Simulation summary

formula; space group; system; functional; remark; result
orthorhombic CaIr2B2; Fddd; relaxed using the r2SCAN functional, a the shortest axis and c the longest; DFT-PBEsol; -; "ρλ along the a axis at constant λ 46.5 ×10⁻¹⁶ Ω m²; ρ₀λ product along b (constant mean free path approximation) 26.5 ×10⁻¹⁶ Ω m²; c-axis ρ₀λ figure of merit in the constant-mean-free-path approximation 59.2 ×10⁻¹⁶ Ω m²; resistivity times electron mean free path (same λ for all states, from the directional mean of the conductivity) 39.4 ×10⁻¹⁶ Ω m²"
monoclinic HfO2; P21/c; H_i-C_O pair, charge +3, on the O site with 3 Hf at 2.04 to 2.14 Å, atom: C with 1 H at 1.08 Å, 2 O at 1.44 to 1.46 Å and 3 Hf at 2.35 to 2.71 Å, part of the defect; HSE06 ΔSCF on r²SCAN geometries; such values missed their lab check; C 1s binding energy minus that of interstitial carbon in charge state +4 -4.55 eV
BCl3 adsorbed on the Ir(111) surface; -; -; rev-vdW-DF2; this method missed its lab check on binding energies; "adsorption free energy in the harmonic approximation at 200 °C and 10 Pa 0.00 eV; adsorption free energy in the harmonic approximation at 300 °C and 10 Pa 0.25 eV; adsorption free energy in the harmonic approximation at 400 °C and 10 Pa 0.50 eV"
SiF4 on amorphous SiO2 with 4.1 Si-CH3 groups/nm²; -; molecularly adsorbed at 0.69 per nm²; r²SCAN+rVV10; one small patch, and a learned potential made the glass; "shortest nonbonded distance from Si of the adsorbed species to O of the substrate surface 3.18 angstrom; largest change in Si-F bond length on adsorption 0.004 angstrom"
substitutional F at the Ru site 4.2 Å below the Al/Ru-terminated RuAl(110) surface; -; optimized geometry has F off its nominal site; r²SCAN+rVV10 on rescaled rev-vdW-DF2 geometries; "the same calculation in rev-vdW-DF2 missed its lab check on pure metals; the slab may have a lower magnetic state"; formation energy of substitutional F on the Ru site relative to HF(g) − 1/2 H2(g) and Ru(s) 2.57 eV
Pt(MeCp)Me3 adsorbed on bare Pt(111); -; molecularly adsorbed at 0.94 per nm²; r²SCAN+rVV10; partly dissociated, with a bond stretched by over 18%; "net charge of the adsorbed species by Bader partitioning 0.30 e; ΔWF on adsorption -2.07 eV"
bare W(110) surface; -; reaction pyrrole → C4H4N* + H* (by C-H scission), 10 Pa gas pressure, 1.13 nm² cell; transition-state theory on r²SCAN+rVV10; "this method missed its lab check on sticking probabilities; assumes that the H is carried off"; "log10(r_net / s⁻¹) per site at 150 °C, competing reactions neglected 4.4; log10(r_net / s⁻¹) per site at 250 °C, competing reactions neglected 4.4; log10(r_net / s⁻¹) per site at 350 °C, competing reactions neglected 4.4; log10(r_net / s⁻¹) per site at 450 °C, competing reactions neglected 4.4"
amorphous In-Ga-Zn oxide (In:Ga:Zn = 2:2:1); -; "O atom (bonded to 3 In and 1 Zn; 2.89 Å from the defect) at interstitial H (charge +1; as a hydroxyl; nearest metals Zn at 2.5 Å, Zn at 2.7 Å, Ga at 2.8 Å, In at 2.8 Å and In at 2.9 Å)"; DFT (r2SCAN); "such values missed their lab check; a learned potential made the glass"; "¹⁷O quadrupole coupling C_Q (eQV_zz/h) 1.48 MHz; EFG tensor asymmetry 0.65"
amorphous indium-zinc oxide (5:1 In:Zn); -; "O atom (bonded to 3 In and 1 Zn; 2.80 Å from the defect) at an O vacancy holding two H (charge 0; as two H on metals; the missing O was bonded to 3 In; nearest metals In at 2.0 Å, In at 2.1 Å, In at 2.3 Å, In at 2.8 Å and In at 3.3 Å)"; LAK on r²SCAN geometries; "such values missed their lab check; a learned potential made the glass; the sign means little, as η is near 1"; ¹⁷O quadrupole coupling C_Q (eQV_zz/h) 2.86 MHz
freestanding (011)-oriented Hf0.5Zr0.5O2 thin film 12 cation layers thick, cut from the ferroelectric orthorhombic Pca2_1 phase; -; polar c axis, alternating Hf/Zr planes, (1×2) surface cell, 1 O²⁻ added to the positive face and as many removed from the negative face per 75 Å²; r²SCAN+rVV10; not checked against measurements; "interlayer separation Δz between cation planes 7 and 8 (plane 1 at the positive polar surface) 1.769 angstrom; interlayer separation Δz between cation planes 8 and 9 (plane 1 at the positive polar surface) 1.810 angstrom; interlayer separation Δz between cation planes 9 and 10 (plane 1 at the positive polar surface) 1.755 angstrom; interlayer separation Δz between cation planes 10 and 11 (plane 1 at the positive polar surface) 1.883 angstrom; interlayer separation Δz between cation planes 11 and 12 (plane 1 at the positive polar surface) 1.602 angstrom"
proton-transfer transition state of the gas-phase ligand exchange MoF6 + HN(CH3)2 → Mo(N(CH3)2)F5 + HF; -; reaction path with 2S+1 = 1; ωB97X-D3(BJ); -; "magnitude of ν_imag 260 cm^-1; net charge of the first reactant fragment from Hirshfeld population analysis -0.13 e"
MoF6_ads + SiH3_ads → MoF5_ads + SiH3F_ads over Mo(110); -; -; harmonic transition-state theory on RPBE//rev-vdW-DF2; "an adsorbed state has a lower form, perhaps behind a barrier; only an estimate, as no saddle converged"; "log10 k_fwd (s⁻¹ per site, unit coverages) at 200 °C -0.2; log10 k_fwd (s⁻¹ per site, unit coverages) at 300 °C 2.0; log10 k_fwd (s⁻¹ per site, unit coverages) at 400 °C 3.6"
zinc blende GaN with Sc on 66.7% of the cation sites; -; stress-free, one quasi-random Sc32Ga16N48 cell; r²SCAN+rVV10; -; "average Bader charge of Ga 1.59 e; average Bader charge of Sc 1.87 e; average Bader charge of N -1.77 e"
pair of neutral Rh and Pt atoms in vacuum; -; energies in the center-of-mass system, collision at zero impact parameter, lowest state found; scalar-relativistic LDA; "not checked against measurements; lacks spin-orbit coupling, which matters here"; "closest-approach distance at 1 eV 1.747 angstrom; closest-approach distance at 3 eV 1.699 angstrom; closest-approach distance at 10 eV 1.586 angstrom; closest-approach distance at 30 eV 1.419 angstrom; closest-approach distance at 100 eV 1.186 angstrom"
amorphous MoO3 with 4.1 OH per nm² (a model of molybdenum's native oxide); -; "reaction O-H* + Ru(tmm)(CO)3 → O-Ru(CO)3(tmm·H)* (Ru(tmm)(CO)3 = tricarbonyl(trimethylenemethane)ruthenium) at a full inhibitor layer of acetic acid (bound by AcOH + OH* → C2H3O2* + H2O; 4.1 per nm²), less one molecule per cell,, 1.46 nm² cell"; HSE06-D3(BJ)//r²SCAN+rVV10; "not checked against measurements; a structure isn't fully relaxed; from a constrained structure, not a true saddle; one patch of a glass that a learned potential made; the reference layer relaxed to a lower form"; "energy of the transition state with respect to the separated reactants 0.54 eV; barrier height measured from the adsorbed state 1.12 eV; change in transition-state energy on inhibition, inhibited minus uninhibited, most favourable site on each surface 0.55 eV"
bixbyite In2O3; Ia-3; O_i-H_i pair, charge 0, spin 1/2, about C1 symmetry, nucleus: In with 6 O at 2.13 to 2.21 Å, 2.13 Å from the atom with the most spin; r²SCAN on HSE06 geometries; this charge is never the stable one; "NQCC of ¹¹⁵In 213 MHz; integrated spin magnetization in the atom's Voronoi volume -0.006 electrons"